crystal & space group & theory & Voigt–Reuss–Hill shear modulus [GPa] & Young's modulus (Voigt–Reuss–Hill average) [GPa] & elastic stiffness coefficient c$_{11}$ [GPa] & elastic stiffness coefficient c$_{12}$ [GPa] & elastic stiffness coefficient c$_{13}$ [GPa] & elastic stiffness coefficient c$_{33}$ [GPa] \\
\hline
Mn$_{2}$OSe & R$\bar{3}$m, rhombohedral & PET-OMat-S (machine-learned potential) & 19.61 & 54.86 & 124.5 & 86.01 & 61.44 & 148.2 \\